r2SCAN predicts that Nb2NiZn (P4/mmm) has a ΔH_f of -0.11 eV per atom. r²SCAN+rVV10 gives SnAu₂CaSe₄ (I222, no. 23) a ΔH_f of -0.68 eV per atom. r2SCAN gives Al₄ZnNi₂Hf (I4/mmm, no. 139) a ΔH_f of -0.53 eV per atom. r²SCAN+rVV10 gives MnCl6F2 (C2/m) a ΔH_f of -1.07 eV per atom. r2SCAN predicts that NiPdPt2 (R3m) has a ΔH_f of -0.11 eV per atom. r2SCAN predicts that Li2GeSeS2 (Cmc21) has a ΔH_f of -0.99 eV per atom. r²SCAN+rVV10 predicts that Sn₂NaIBr₄ (C2/m, no. 12) has a ΔH_f of -0.99 eV per atom. r²SCAN+rVV10 gives LaK₃Sb₂Te₆ (C2/m, no. 12) a ΔH_f of -0.98 eV per atom. r2SCAN predicts that MgB₂S₄O₁₆ (C2/c, no. 15) has a ΔH_f of -1.77 eV per atom. r2SCAN predicts that Ti3WNi2 (P4/mmm) has a ΔH_f of -0.22 eV per atom. r2SCAN predicts that RuNiCa₂Ge₂ (P-4m2, no. 115) has a ΔH_f of -0.57 eV per atom. r²SCAN+rVV10 predicts that K5PtO2Te (P4/mmm) has a ΔH_f of -1.18 eV per atom. r2SCAN gives Ni₂CaGe (Pmmn, no. 59) a ΔH_f of -0.44 eV per atom. r2SCAN gives NiRuCuSi (F-43m) a ΔH_f of -0.29 eV per atom. r²SCAN+rVV10 gives Ag₂TmGdTe₄ (Cmm2, no. 35) a ΔH_f of -1.06 eV per atom. r²SCAN+rVV10 predicts that TaCuSrS₄ (P2₁/m, no. 11) has a ΔH_f of -1.26 eV per atom.